DFT results

Calculations on a Zr adatom on Ta(100) with r2SCAN+rVV10 (remark: functionals disagree on its spin) yield a nearest Ta neighbor distance at the minimum-energy binding site of 2.85 Å, a had at the global-minimum site (zero at the clean surface's outermost atom) of 1.75 Å, a Bader charge in the ground-state adsorption site of 0.33 e and an absolute Hirshfeld spin moment of the adatom at its most stable site of 1.19 μ_B.